DFT results

LDA+U run on Y2VAsO8 (space group #119) finished: mean electronic relative permittivity = 3.969, long-wavelength refractive index (mean over directions) = 1.992, birefringence (extraordinary less ordinary index) = 0.174
r2SCAN+D3(BJ) run on ScCuO2 (space group #113) (remark: doubtful) finished: mean electronic relative permittivity = 6.482, long-wavelength refractive index (mean over directions) = 2.546